near-interface Al_Ga plus F in an a-Al2O3/a-InGaZnO4 stack, 6.3 Å into the amorphous InGaZnO4 from interface 1 by HISS (remark: one site in one model; not checked against measurements) → passivation reaction energy referenced to F2 molecules, with the Fermi level at mid-gap of amorphous InGaZnO4 (negative = exothermic) -1.34 eV, reaction energy of passivation by HF with release of 1/2 H2, Fermi level at midgap of amorphous InGaZnO4 (negative = exothermic) 1.71 eV
an O vacancy with added F near the interface of amorphous SiO2 on amorphous InGaZnO4, 3.3 Å into the amorphous InGaZnO4 from interface 1 by HSE06 (remark: one site in one model; includes a wider rearrangement of the stack; a lower structure may be missing; not checked against measurements) → passivation reaction energy referenced to F2 molecules, with the Fermi level at mid-gap of amorphous InGaZnO4 (negative = exothermic) -2.61 eV, reaction energy of passivation by HF with release of 1/2 H2, Fermi level at midgap of amorphous InGaZnO4 (negative = exothermic) 0.29 eV